According to transition-state theory on rev-vdW-DF2//r²SCAN+rVV10, the reaction O-H* + Ru(tmm)(CO)3 → O-Ru(CO)3(tmm·H)* (Ru(tmm)(CO)3 = tricarbonyl(trimethylenemethane)ruthenium) at a full inhibitor layer of trimethoxy(phenyl)silane (bound by SiPh(OMe)3 + H* → SiC8H11O2* + CH4O; 2.1 per nm²) on amorphous SiO$_2$ with 4.1 OH/nm² (10 Pa gas pressure, 1.45 nm² cell) (remark: not checked against measurements; one patch of a glass that a learned potential made; the slab has a lower form; with estimated vibrations) has a Arrhenius activation energy of the reaction from the adsorbed state (250 °C) of 1.74 eV, a log10 of the rate constant of the reaction from the adsorbed state in s⁻¹ (250 °C) of -4.8, a log10 of the reverse rate constant in s⁻¹ (250 °C) of 4.4 and a log10 of the forward rate per site in s⁻¹, ignoring the reverse reaction (250 °C) of -13.7.